HSE06 predicts that a (100) film of LaBi3 (about 9 Å thick ({110} on the underlying tetragonal axes), with Pb for the outermost Bi) has a work function of 3.47 eV.

HSE06+D3(BJ) gives selenium-site nitrogen (site 4 of 8) in WTiMo2Se8 [Cm] (1 out of 16) (remark: doubtful: the cells may differ in a second way, such as a distortion that only some of them made, so their differences needn't come from the stated change) a density of states within about 0.4 eV of the Fermi level of 0.166 states/eV per atom.

r²SCAN+D3(BJ) gives the neutral selenium vacancy (site 2 of 2) in Hf5S8Se2 [P3m1] (45 atoms per supercell) a net spin moment of the cell of 1.911 μB and a largest spin moment on one atom of 0.265 μB.

PBEsol gives Pb2MgGeSe4 [Pmm2] a volume of 24.8 Å³/atom.

MS-B86bl predicts that Zr2Ni4ZnAl [P-3m1] (remark: doubtful: it includes the strain energy of another functional's geometry) has a formation energy of -0.54 eV/atom.

PBEsol predicts that the (110) surface plane of TiNi8 [I4/mmm] (film thickness 15.8 Å) has a density of states within about 0.2 eV of the Fermi level of 1.300 states/eV per atom, a spin polarisation near the Fermi level of -46.22 % and a largest spin moment on one atom of 0.377 μB.

PBEsol gives gold-site indium (site 2 of 3) in Ba2Au4Ga3Sn [C222] (1 out of 12) a density of states within about 0.4 eV of the Fermi level of 0.487 states/eV per atom.

HSE12 predicts that Ba5Rh2Au [Fmmm] has a density of states within about 0.4 eV of the Fermi level of 0.501 states/eV per atom.

PBEsol gives Cu2FeSiSe4 [Fmm2] a lattice constant a of 7.740 Å, a lattice constant b of 7.745 Å and a lattice constant c of 10.86 Å.

PET-OMat-S (machine-learned potential) predicts that silicon-site zinc in Hf2Si [I4/mcm] (1 out of 8) has a substitution energy of 1.87 eV.

PBEsol predicts that Co7Ga3 [C2/m] has a formation energy of -0.14 eV/atom.

rev-vdW-DF2 predicts that the (001) surface of ZnInGa [C2/m] (11.9 Å film) (remark: doubtful: it includes the strain energy of another functional's geometry) has a surface energy of 0.80 J/m2.

r²SCAN+rVV10 predicts that an ultrathin sheet of NbFeS5 [P21/m] (1-layer slab) has a work function of 4.85 eV.

LDA predicts that a neutral Ti vacancy (site 1 of 3) in Rb2Ti6O13 [C2/m] (42-atom cell, from the pure elements) (remark: doubtful: it includes the strain energy of another functional's geometry) has a formation energy of 13.67 eV.

r2SCAN gives the (001) surface plane of Ti6CoCu5 [C2/m] (film thickness 12.6 Å) a net magnetic moment of 0.54 μB/atom.

PBEsol gives cobalt-site magnesium in La2CoAlO6 [R-3] (1 out of 4) a calculated gap between filled and empty levels of 0.000 eV.